Within r2SCAN+rVV10, a monoclinic Bi2 Cl1 In1 S4(010) slab (C2/m, no. 12) (d_slab = 7.8 Å) is found to have a conduction band minimum below the vacuum level of 3.9 eV.
A sheet of AgGaP2Se6 (P-31c) (1 layer) was studied in HSE06+D3, where its conduction band minimum below the vacuum level equals 4.1 eV.